Computed values

At the MS1 level, monoclinic BiSbSe3 [Cm] (remark: doubtful: it includes the strain energy of another functional's geometry) shows a formation energy of -0.2 eV/atom.